{"formula": "the first transition state in the aqueous oxidation of the In-P bond of In(OH)2(H2O)-PH2 (a cluster model of InP) by H2O2 with H3O⁺", "case": "3 further explicit waters, etchant at 1 mol/L, its parts already together, multistep oxidation; at this point: P-O forms, O-O breaks and 2 H transfers", "xc": "ωB97M-V/SMD//B3LYP-D4", "remark": "probably too high, as this functional overestimates saddles with a long O-O bond", "bond order (Wiberg) of the In–P linkage to the departing fragment": 0.83, "net atomic charge of the indium centre from intrinsic atomic orbitals [e]": 1.41, "leaving P atom charge (IAO) [e]": -0.07}